- LaYMn2Co2Sb4 (space group C222): MACE-MPA-0 (machine-learned potential) (remark: doubtful: it relaxed to a cell whose proportions differ from the given one's by over 8%) shear modulus (Hill average) 30.61 GPa, Young's modulus (Hill average) 81.30 GPa, Poisson's ratio (Hill average) 0.328, longitudinal speed of sound in a polycrystal 4.009 km/s, transverse speed of sound in a polycrystal 2.028 km/s, elastic Debye temperature 245.2 K